DFT results

low-density amorphous InGaZnO4 (5.53 g/cm³), O atom (neighbours Ga at 1.87 Å (which has 5 O), In at 2.06 Å (5 O), In at 2.22 Å (5 O); 2.8 Å from the defect) at an O vacancy holding two H (charge 0; as two H on metals; the missing O was bonded to 1 In and 2 Ga; nearest metals Ga at 1.6 Å, In at 2.2 Å, Ga at 2.5 Å, Zn at 2.9 Å and Ga at 3.6 Å) | HSE06 ΔSCF on r2SCAN geometries (remark: not checked against measurements; a learned potential made the glass) | O 1s core-level shift (CLS) from the mean O binding energy in the pristine film: -0.44 eV
p(2×2) asymmetric-dimer reconstruction of clean Si(100), O atom (in C5H7O; bonded to C, and to Si of the surface) of reacted acetylacetone (enol) (split into C5H7O (on Si) and OH (on Si)), adsorbate coverage of 0.85 per nm² | PBEsol ΔSCF on r2SCAN+rVV10 geometries (remark: not checked against measurements; other products may be lower; less sure, as electrons probably drifted into a level that the hole pulls down) | O 1s core-electron binding energy (CEBE) shift referenced to O attached to C in an isolated Hacac molecule: 0.35 eV
bixbyite yttrium oxide, Sn on the Y site (Sn_Y), charge -1, on the Y site with 6 O at 2.28 Å, atom: O with 3 Y at 2.17 to 2.27 Å and 1 Sn at 2.55 Å, 2.5 Å from the defect | PBEsol ΔSCF on r2SCAN geometries (remark: such values missed their lab check) | O 1s BE shift vs. pristine crystal: -0.70 eV
low-cristobalite SiO2 (101) facet terminated by single silanols at 4.9/nm², O atom (in C2H7HfO3Zn; bonded to H, Hf and Zn) of the adsorbed product of the step Hf-O-H* + ZnEt2 → Hf-O-ZnEt* + C2H6 (earlier: HfCl4 binds at O-H and loses Cl as HCl, then H2O replaces the grafted group's Cl with OH, releasing HCl (three times)), adsorbate coverage of 0.61 per nm² | HSE06 ΔSCF on r2SCAN+rVV10 geometries (remark: not checked against measurements; the product may have lower forms) | O 1s core-level shift with respect to O bound to 2 H atoms in gaseous H2O: -2.00 eV